First-principles data

- gas-phase dissociative ionization e⁻ + Te(NMe2) → Te + NMe2⁺ + 2 e⁻: CCSD(T)//ωB97X-D3(BJ) (remark: not checked against measurements; a ground state's spin is unsure; the ion is taken intact, though it has a lower isomer) reaction threshold energy from thermochemistry at 0 K 10.79 eV
- gas-phase dissociative ionization e⁻ + La(SMe)3 → La(SMe)2 + SMe⁺ + 2 e⁻: B2GP-PLYP-D3(BJ)//ωB97X-D3(BJ) (remark: not checked against measurements) reaction threshold energy from thermochemistry at 0 K 13.03 eV
- the gas-phase dissociative ionization e⁻ + InMe(nBu) → InMe⁺ + nBu + 2 e⁻: ωB97M-V//ωB97X-D3(BJ) (remark: not checked against measurements) reaction threshold energy from thermochemistry at 0 K 8.34 eV
- dissociative electron ionisation of an isolated MoBr2 molecule giving neutral MoBr, Br⁺ and 2 outgoing electrons: CCSD(T)//ωB97X-D3(BJ) (remark: not checked against measurements) reaction threshold energy from thermochemistry at 0 K 14.95 eV
- gas-phase ion-pair formation e⁻ + ZrMeF → ZrMe⁺ + F⁻ + e⁻: PBE0-D3(BJ)//ωB97X-D3(BJ) (remark: not checked against measurements; a ground state's spin is unsure) reaction threshold energy from thermochemistry at 0 K 9.57 eV
- the gas-phase dissociative electron attachment e⁻ + SeMe(SMe) → SeMe⁻ + SMe: CCSD(T)//ωB97X-D3(BJ) (remark: not checked against measurements) reaction threshold energy from thermochemistry at 0 K 0.65 eV
- dissociative electron capture by gaseous HfF3 to give HfF2 + F⁻: r2SCAN-D4//ωB97X-D3(BJ) (remark: not checked against measurements; the spin-orbit correction may lower a closed shell slightly too much) reaction threshold energy from thermochemistry at 0 K 3.67 eV
- gas-phase electron-impact dissociative ionization e + S(OH)2 → S(OH)⁺ + OH + 2e: r2SCAN-D4//ωB97X-D3(BJ) (remark: not checked against measurements) reaction threshold energy from thermochemistry at 0 K 12.35 eV
- gas-phase dissociative electron attachment e⁻ + HfCl3(NHtBu) → HfCl2(NHtBu)⁻ + Cl: B2GP-PLYP-D3(BJ)//ωB97X-D3(BJ) (remark: not checked against measurements) reaction threshold energy from thermochemistry at 0 K 4.46 eV
- polar dissociation of an isolated WOCl4(C2H4) molecule to WCl4(C2H4)⁺ and O⁻ by electron impact: r2SCAN-D4//ωB97X-D3(BJ) (remark: not checked against measurements) reaction threshold energy from thermochemistry at 0 K 12.38 eV
- the gas-phase dissociative electron attachment e⁻ + 4-MeOC6H4NH2 → C6H6N⁻ (SMILES Nc1cc[c]cc1) + OCH3, parent molecule: 4-methoxyaniline: PBE0-D3(BJ)//ωB97X-D3(BJ) (remark: not checked against measurements) reaction threshold energy from thermochemistry at 0 K 3.34 eV
- polar dissociation of an isolated AlH2(SiH3) molecule to AlH(SiH3)⁺ and H⁻ by electron impact: B2GP-PLYP-D3(BJ)//ωB97X-D3(BJ) (remark: not checked against measurements) reaction threshold energy from thermochemistry at 0 K 9.45 eV
- gas-phase dissociative ionization e⁻ + ZnEt(OH) → Zn(OH)⁺ + C2H5 + 2 e⁻: PBE0-D3(BJ)//ωB97X-D3(BJ) (remark: not checked against measurements) reaction threshold energy from thermochemistry at 0 K 11.57 eV
- dissociative electron capture by gaseous TiOI2 to give TiI2 + O⁻: B2GP-PLYP-D3(BJ)//ωB97X-D3(BJ) (remark: not checked against measurements) reaction threshold energy from thermochemistry at 0 K 5.48 eV
- dissociative electron ionisation of an isolated BH(OH)2 molecule giving neutral B(OH)2, H⁺ and 2 outgoing electrons: PBE0-D3(BJ)//ωB97X-D3(BJ) (remark: not checked against measurements) reaction threshold energy from thermochemistry at 0 K 17.96 eV
- the gas-phase dissociative ionization e⁻ + GeMe3(tBu) → GeMe3⁺ + tBu + 2 e⁻: r2SCAN-D4//ωB97X-D3(BJ) (remark: not checked against measurements) reaction threshold energy from thermochemistry at 0 K 9.09 eV
- gas-phase dissociative ionization e⁻ + NMe3 → NMe2 + CH3⁺ + 2 e⁻, parent molecule: trimethylamine: ωB97M-V//ωB97X-D3(BJ) reaction threshold energy from thermochemistry at 0 K 13.02 eV
- dissociative electron capture by gaseous AsHI to give AsI + H⁻: CCSD(T)//ωB97X-D3(BJ) (remark: not checked against measurements) reaction threshold energy from thermochemistry at 0 K 2.00 eV
- gas-phase ion-pair formation e⁻ + SiF4(NHMe2) → SiF3(NHMe2)⁺ + F⁻ + e⁻: PBE0-D3(BJ)//ωB97X-D3(BJ) (remark: not checked against measurements) reaction threshold energy from thermochemistry at 0 K 8.46 eV
- gas-phase dissociative electron attachment e⁻ + Mo(iPrCp)2H → Mo(iPrCp)2 + H⁻: B2GP-PLYP-D3(BJ)//ωB97X-D3(BJ) (remark: not checked against measurements) reaction threshold energy from thermochemistry at 0 K 2.19 eV
- gas-phase electron-impact dissociative ionization CS + e⁻ → C⁺ + S + 2e⁻: CCSD(T)//ωB97X-D3(BJ) (remark: not checked against measurements) reaction threshold energy from thermochemistry at 0 K 18.45 eV
- the gas-phase dissociative electron attachment e⁻ + Ga(NHMe)3 → Ga(NHMe)2 + NHMe⁻: B2GP-PLYP-D3(BJ)//ωB97X-D3(BJ) (remark: not checked against measurements) reaction threshold energy from thermochemistry at 0 K 3.15 eV
- the gas-phase ion-pair formation e⁻ + Mo(O)H2 → Mo(O)H⁺ + H⁻ + e⁻: PBE0-D3(BJ)//ωB97X-D3(BJ) (remark: not checked against measurements) reaction threshold energy from thermochemistry at 0 K 10.22 eV
- gas-phase DEA channel RuI(CO)2 + e⁻ → RuI(CO)⁻ + CO: ωB97M-V//ωB97X-D3(BJ) (remark: not checked against measurements) reaction threshold energy from thermochemistry at 0 K -0.63 eV
- gas-phase ion-pair formation e⁻ + GeH2(NMe2)2 → GeH2(NMe2)⁺ + NMe2⁻ + e⁻: r2SCAN-D4//ωB97X-D3(BJ) (remark: not checked against measurements) reaction threshold energy from thermochemistry at 0 K 8.81 eV
- dissociative electron ionisation of an isolated RhFCl2 molecule giving neutral RhCl2, F⁺ and 2 outgoing electrons: PBE0-D3(BJ)//ωB97X-D3(BJ) (remark: not checked against measurements) reaction threshold energy from thermochemistry at 0 K 20.28 eV
- the gas-phase dissociative ionization e⁻ + SeOCl2 → SeCl2 + O⁺ + 2 e⁻: B2GP-PLYP-D3(BJ)//ωB97X-D3(BJ) (remark: not checked against measurements) reaction threshold energy from thermochemistry at 0 K 17.31 eV
- gas-phase DEA reaction GeOF2 + e⁻ → GeOF⁻ + F: PBE0-D3(BJ)//ωB97X-D3(BJ) (remark: not checked against measurements) reaction threshold energy from thermochemistry at 0 K 1.16 eV
- gas-phase dissociative electron attachment e⁻ + Ni(OMe) → Ni + OCH3⁻: PBE0-D3(BJ)//ωB97X-D3(BJ) (remark: not checked against measurements; the double hybrid and the other functionals disagree) reaction threshold energy from thermochemistry at 0 K 1.19 eV
- gas-phase DEA channel BCl(OH2) + e⁻ → BCl⁻ + H2O: ωB97M-V//ωB97X-D3(BJ) (remark: not checked against measurements) reaction threshold energy from thermochemistry at 0 K 0.23 eV
- gas-phase SH⁺ formation via e⁻ + V(SH)4 → V(SH)3 + SH⁺ + 2e⁻: r2SCAN-D4//ωB97X-D3(BJ) (remark: not checked against measurements) reaction threshold energy from thermochemistry at 0 K 13.25 eV
- gas-phase dissociative electron attachment e⁻ + AlCl2(OiPr) → AlCl(OiPr)⁻ + Cl: r2SCAN-D4//ωB97X-D3(BJ) (remark: not checked against measurements) reaction threshold energy from thermochemistry at 0 K 3.18 eV